Computed values

We ran r2SCAN-D4//ωB97X-D3(BJ) on the reactant complex of the gas-phase protolysis WOCl4 + PH3 → WO(PH2)Cl3 + HCl (singlet) (remark: not checked against measurements) and found that its ΔH_298 with respect to the isolated reactants is -38.3 kJ/mol.
We ran r2SCAN with HSE06 band edges on lead at the indium position (PbIn) in ordered In0.25Al0.75As (space group #215) (ordered alloy) (remark: this method missed its lab check) and found that its maximum stable charge state is 1 e and its lowest stable charge state is -1 e.
When Ag on Hf's site in monoclinic HfO2 (space group P21/c) (charge 0, spin 1/2, about C1 symmetry, nucleus: Hf with 7 O at 2.04 to 2.26 Å, 2.1 Å from the atom with the most spin) is calculated with PBEsol on HSE06 geometries (remark: the isotropic part lacks core polarization), the isotropic component of the ¹⁷⁷Hf hyperfine tensor is -15.5 MHz and the ¹⁷⁷Hf dipolar HFC A_dip (A∥ = A_iso + 2A_dip) is -0.52 MHz.
When the reaction NH3* → NH2* + H* on Ir(211) precovered with 1.6 hfac per nm² (1.82 nm² cell, hfac: hexafluoroacetylacetonate) is calculated with harmonic transition-state theory on RPBE//rev-vdW-DF2, the log₁₀ of the forward rate constant kf (s⁻¹) at 200 °C is 1.8, the log₁₀ of the forward rate constant kf (s⁻¹) at 300 °C is 3.8, the log₁₀ of the forward rate constant kf (s⁻¹) at 400 °C is 5.1 and the log10(k_rev/s⁻¹) at 300 °C, per site at unit coverages is 0.8.